First-principles data

| Crystal | Space group | Case | Method | Remark | Result | measured |
|---|---|---|---|---|---|---|
| In<sub>3</sub>Al<sub>3</sub>As<sub>4</sub>Sb<sub>2</sub> | Cm, #8 | - | HSE06 | - | calculated widest gap near the Fermi level 0.639 eV; calculated gap between filled and empty levels 0.639 eV | - |
| NaAg3S2 | Fd-3m | neutral Ag-on-Na antisite, 24-atom cell | HSE06 | - | calculated widest gap near the Fermi level 1.278 eV; calculated gap between filled and empty levels 1.278 eV | - |
| CsAuCdSe2 | C2/m | neutral Au vacancy, 30-atom cell | HSE06 | - | calculated widest gap near the Fermi level 2.510 eV; calculated gap between filled and empty levels 0.000 eV; largest spin moment on one atom 0.257 μB | - |
| SnS<sub>2</sub> | R-3m, #166 | Ag<sub>Sn</sub> (site 1 of 2), sublattice concentration 1/12 | HISS | - | calculated widest gap near the Fermi level 0.624 eV; calculated gap between filled and empty levels 0.000 eV | undoped SnS2 (P-3m1): band gap 2.31 eV |
| Pb<sub>8</sub>S<sub>6</sub>SeTe | P2/m, #10 | Li<sub>Pb</sub> (site 3 of 4), sublattice concentration 1/16 | HSE06 | - | calculated widest gap near the Fermi level 0.575 eV; calculated gap between filled and empty levels 0.000 eV | - |
| In<sub>2</sub>Ga<sub>5</sub>PAs<sub>6</sub> | Cm, #8 | Ge<sub>As</sub> (site 1 of 6), sublattice concentration 1/18 | r2SCAN+rVV10 | doubtful | calculated widest gap near the Fermi level 0.400 eV | - |
| InClBr2 | C2 | neutral Cl-on-Br antisite (site 1 of 2), 32-atom cell | RS-DDH | - | calculated widest gap near the Fermi level 4.837 eV; calculated gap between filled and empty levels 4.837 eV | - |
| AgRhGeS<sub>4</sub> | Imma, #74 | Sb<sub>S</sub> (next to 1 Ag, 1 Ge and 2 Rh), sublattice concentration 1/16 | HSE06 | - | calculated widest gap near the Fermi level 0.432 eV; calculated gap between filled and empty levels 0.000 eV | - |
| AuGaSe<sub>2</sub> | P4<sub>2</sub>/m, #84 | neutral v<sub>Se</sub>, 32-atom supercell | DD-r2SCANH | - | calculated widest gap near the Fermi level 3.280 eV; calculated gap between filled and empty levels 3.280 eV | - |
| In5GaAs4Sb2 | Pmm2 | neutral In vacancy (site 4 of 5), 24-atom cell | HSE06 | - | calculated widest gap near the Fermi level 0.238 eV; calculated gap between filled and empty levels 0.000 eV | - |
| orthorhombic perovskite CuSeO<sub>3</sub> | - | - | HSE06 | doubtful | calculated widest gap near the Fermi level 3.123 eV | CuSeO3 (phase not stated): band gap 3.9 eV |
| Sr<sub>3</sub>GeN<sub>3</sub> | R-3, #148 | - | MN12-SX | - | calculated widest gap near the Fermi level 0.839 eV; calculated gap between filled and empty levels 0.582 eV | - |
| YSc<sub>2</sub>AlO<sub>6</sub> | R3, #146 | Sn<sub>Al</sub>, sublattice concentration 1/4 | r2SCAN | - | calculated widest gap near the Fermi level 3.109 eV; calculated gap between filled and empty levels 0.663 eV | - |
| KHS | R3m, #160 | Na<sub>K</sub>, sublattice concentration 1/12 | HSE06 | - | calculated widest gap near the Fermi level 4.459 eV; calculated gap between filled and empty levels 4.459 eV | - |
| wurtz-kesterite Li<sub>2</sub>CoSnS<sub>4</sub> | - | Fe<sub>Co</sub>, sublattice concentration 1/4 | r2SCAN | - | calculated widest gap near the Fermi level 0.725 eV; calculated gap between filled and empty levels 0.725 eV | undoped Li2CoSnS4 (monoclinic, Pc): band gap 2.42 eV |
| BeCdSSe | P3m1, #156 | - | HSE06 | - | calculated widest gap near the Fermi level 2.044 eV; calculated gap between filled and empty levels 2.044 eV | - |
| Cd<sub>5</sub>ZnS<sub>4</sub>Se<sub>2</sub> | Pmm2, #25 | neutral v<sub>S</sub> (site 2 of 3), 24-atom supercell | r2SCAN | - | calculated widest gap near the Fermi level 1.391 eV; calculated gap between filled and empty levels 1.391 eV | - |
| SnGeO<sub>3</sub> | P2<sub>1</sub>/c, #14 | Si<sub>Ge</sub>, sublattice concentration 1/8 | B3LYP | - | calculated widest gap near the Fermi level 3.344 eV; calculated gap between filled and empty levels 3.344 eV | - |
| In<sub>2</sub>Al<sub>2</sub>PAs<sub>3</sub> | P-4m2, #115 | Si<sub>P</sub>, sublattice concentration 1/4 | PBEsol | - | calculated widest gap near the Fermi level 0.706 eV; calculated gap between filled and empty levels 0.000 eV | - |
| 24R-SiC | R3m | Ga substituting for Si (site 3 of 8), 3.12% Ga | HSE06 | - | calculated widest gap near the Fermi level 2.239 eV; calculated gap between filled and empty levels 0.000 eV | undoped SiC (24R, R3m): band gap 2.73 eV (indirect, exciton energy gap, free-exciton binding energy not added, low temperature, optical absorption and luminescence) |
| CrMoF6 | R-3 | neutral Mo vacancy, 32-atom cell | GAM | doubtful | calculated widest gap near the Fermi level 0.634 eV | - |
| RbSbTe<sub>2</sub> | R-3m, #166 | Se<sub>Te</sub>, sublattice concentration 1/14 | HSE06 | - | calculated widest gap near the Fermi level 1.127 eV; calculated gap between filled and empty levels 1.127 eV | - |
| HgZnSeTe | P-4m2, #115 | Ga<sub>Zn</sub> (next to 4 Se), sublattice concentration 1/8 | HSE06 | - | calculated widest gap near the Fermi level 0.436 eV; calculated gap between filled and empty levels 0.000 eV | - |
| GaAlBN<sub>3</sub> | Cc, #9 | - | DD-PBE0 | - | calculated widest gap near the Fermi level 5.693 eV; calculated gap between filled and empty levels 5.693 eV | - |